Computed values

an intermediate of the gas-phase ligand exchange Mo(CH2CHCH2)Cp(CO)2 + AlH(CH3)2 → MoHCp(CO)2 + Al(CH2CHCH2)(CH3)2, singlet, with both the old and the new bonds by ωB97X-D3(BJ) => Al-C internuclear distance for the bond formed in going from reactants to products 1.99 Å, Al-C Mayer bond order (bond formed by the reaction) 0.98
reactant complex of the gas-phase ligand exchange Pt(MeCp)(CH3)3 + Al(C2H5)3 → Pt(C2H5)(MeCp)(CH3)2 + Al(C2H5)2(CH3), spin singlet by ωB97X-D3(BJ) => Al-C internuclear distance for the bond formed in going from reactants to products 3.20 Å, Al-C Mayer bond order (bond formed by the reaction) 0.04
intermediate of the gas-phase ligand exchange Rh(EtCp)(cod) + AlCl3 → Rh(cod)Cl + Al(EtCp)Cl2, singlet, with both the old and the new bonds; cod: 1,5-cyclooctadiene by ωB97X-D3(BJ) => Al-C internuclear distance for the bond formed in going from reactants to products 2.02 Å, Al-C Mayer bond order (bond formed by the reaction) 0.94
the product complex of the gas-phase ligand exchange AlH(CH3)2 + SiF4 → AlH(CH3)F + SiF3CH3, singlet by ωB97X-D3(BJ) => length of the Al–C bond that is cleaved in the reaction 3.94 Å, Mayer bond index of the Al-C bond that the reaction cleaves 0.00, length of the Si–F bond that is cleaved in the reaction 2.94 Å, Mayer bond index of the Si-F bond that the reaction cleaves 0.05, Al-F internuclear distance for the bond formed in going from reactants to products 1.69 Å, Al-F Mayer bond order (bond formed by the reaction) 0.93